Calculated properties

NbTa₃Al₄O₁₆ (C2, #5) was studied in LDA (remark: doubtful: it includes the strain energy of another functional's geometry), where its E_f equals -3.3 eV atom⁻¹.

CuNi₅Si₄ (P4/mmm, #123) was studied in N12, where its E_f equals -0.5 eV atom⁻¹.

Sn₂ZrHf₂Te₁₀ (P3̄m1, #164) was studied in HSE06+D3(BJ) (remark: doubtful: it includes the strain energy of another functional's geometry), where its E_f equals -0.6 eV atom⁻¹.

Within HSE06, IrPt6Ag3 (P3m1) is found to have an E_f of 0.0 eV atom⁻¹.